DFT results

r²SCAN run on (Y, Nb) co-doped monoclinic ZrO2 (P21/c) with 6.25% Y and 6.25% Nb on the cation sites, polar-phase (001) in-plane lattice, ε∥ = +2%, this phase in its lowest-energy epitaxial orientation, single quasirandom Zr28Y2Nb2O64 supercell (remark: not checked against measurements) finished: energy relative to the polar Pca21 film = -72.3 meV per formula unit
RPBE//rev-vdW-DF2 run on the reaction CH3OH* → CH3* + OH* on Rh(111) precovered with 11.9 O per nm², 1.01 nm² cell (remark: not checked against measurements) finished: reaction energy (each species adsorbed separately) = 1.20 eV